Computed values

potassium tantalum tungsten oxide (K2TaWO6) in Fm-3m, no. 225, neutral oxygen-site vacancy (V_O), in the oxygen-rich limit; DFT (r2SCAN); formation energy: 6.48 eV
Ca3Ir3In intermetallic in Cmcm, no. 63, neutral calcium-site vacancy (V_Ca), in the calcium-rich limit; DFT (r2SCAN); formation energy: 3.22 eV
Cd3I5 in C2/m, neutral Cd vacancy, Cd-rich; r2SCAN+rVV10; formation energy: 0.87 eV
hafnium niobium nitride (HfNb3N6) in P21/m, no. 11, neutral nitrogen-site vacancy (V_N), in the nitrogen-rich limit; DFT (r2SCAN); formation energy: 0.99 eV
Os2W12Nb2Ta2Hf in C2/m, no. 12, neutral niobium-site vacancy (V_Nb), in the niobium-rich limit; DFT (r2SCAN); formation energy: 4.10 eV
Pd5Pb3 intermetallic in P2/c, no. 13, neutral palladium-site vacancy (V_Pd), in the palladium-rich limit; DFT (r2SCAN); formation energy: 0.29 eV
ordered Mg0.75Zn0.25Te in I-42m, no. 121, neutral tellurium-site vacancy (V_Te), in the tellurium-rich limit; hybrid DFT (HSE06); formation energy: 3.78 eV
CrCaTeO6 in P-31c, no. 163, neutral tellurium-site vacancy (V_Te), in the tellurium-rich limit; DFT (r2SCAN); formation energy: 4.80 eV
potassium copper tungsten sulfide (K3Cu3W2S7) in P21, no. 4, neutral copper-site vacancy (V_Cu), in the copper-rich limit; DFT (r2SCAN); formation energy: 1.21 eV
manganese gallium oxide (Mn2GaO6) in P42/mnm, no. 136, neutral oxygen-site vacancy (V_O), in the oxygen-rich limit; DFT (r2SCAN); formation energy: 0.38 eV
Ta8Ir8Sr15NaO48 in I-4, no. 82, neutral oxygen-site vacancy (V_O), in the oxygen-rich limit; DFT (r2SCAN); formation energy: 4.41 eV
ordered In0.5Al0.5P in I-42d, no. 122, neutral indium-site vacancy (V_In), in the indium-rich limit; r2SCAN+rVV10; formation energy: 4.87 eV
FeCo3Ga4 in Im-3m, neutral Fe vacancy, Fe-rich; DFT (r2SCAN); formation energy: 0.40 eV
Ir2Ga in P4/mmm, neutral Ir vacancy, Ir-rich; DFT (r2SCAN); formation energy: 0.83 eV
Hg2Mg2Ag2Tl3LiS10 in C222, no. 21, neutral silver-site vacancy (V_Ag), in the silver-rich limit; DFT (r2SCAN); formation energy: 1.47 eV
NbSiO4 in I41/amd, no. 141, neutral oxygen-site vacancy (V_O), in the oxygen-rich limit; DFT (r2SCAN); formation energy: 5.54 eV
Al7Si4As7 in P3m1, no. 156, neutral aluminum-site vacancy (V_Al), in the aluminum-rich limit; DFT (r2SCAN); formation energy: 3.22 eV
hafnium niobium germanide (Hf16Nb17Ge15) in Cm, no. 8, neutral niobium-site vacancy (V_Nb), in the niobium-rich limit; DFT (r2SCAN); formation energy: 0.40 eV
MnSiN2 in Pna21, neutral N vacancy, N-rich; DFT (r2SCAN); formation energy: 4.41 eV
copper molybdenum telluride (Cu2MoTe4) in I-42m, no. 121, neutral copper-site vacancy (V_Cu), in the copper-rich limit; DFT (r2SCAN); formation energy: 1.13 eV
cesium titanium chloride (CsTiCl3) in C2/m, no. 12, neutral titanium-site vacancy (V_Ti), in the titanium-rich limit; r2SCAN+U; formation energy: 1.39 eV
lead hafnium oxide (PbHfO3) in R-3, no. 148, neutral oxygen-site vacancy (V_O), in the oxygen-rich limit; DFT (r2SCAN); formation energy: 5.53 eV
Pr4Ca3C2Br10 in P-1, no. 2, neutral praseodymium-site vacancy (V_Pr), in the praseodymium-rich limit; r2SCAN+rVV10; formation energy: 2.56 eV
ScAlB2O6 in P2/c, no. 13, neutral oxygen-site vacancy (V_O), in the oxygen-rich limit; DFT (r2SCAN); formation energy: 7.25 eV